Calculated properties

Task: estimate the G0W0@ωB97X-D3(BJ)//ωB97X-D3(BJ) result for gaseous ZnH(NHtBu) (name: (tert-butylamido)hydridozinc) (remark: not checked against measurements).
Answer: electron binding energy of occupied level 2, numbered downward from the highest with degenerate levels taken together 10.9 eV, electron binding energy of occupied level 3, numbered downward from the highest with degenerate levels taken together 11.9 eV, electron binding energy of occupied level 4, numbered downward from the highest with degenerate levels taken together 12.3 eV, electron binding energy of occupied level 5, numbered downward from the highest with degenerate levels taken together 13.0 eV, electron binding energy of occupied level 6, numbered downward from the highest with degenerate levels taken together 13.1 eV and electron binding energy of occupied level 7, numbered downward from the highest with degenerate levels taken together 13.8 eV

Task: estimate the G0W0@ωB97X-D3(BJ)//ωB97X-D3(BJ) result for gaseous SbCl2(OMe) (name: dichloro(methoxo)antimony) (remark: not checked against measurements).
Answer: electron binding energy of occupied level 2, numbered downward from the highest with degenerate levels taken together 11.1 eV, electron binding energy of occupied level 3, numbered downward from the highest with degenerate levels taken together 11.6 eV, electron binding energy of occupied level 4, numbered downward from the highest with degenerate levels taken together 11.6 eV, electron binding energy of occupied level 5, numbered downward from the highest with degenerate levels taken together 11.9 eV, electron binding energy of occupied level 6, numbered downward from the highest with degenerate levels taken together 12.5 eV and electron binding energy of occupied level 7, numbered downward from the highest with degenerate levels taken together 12.7 eV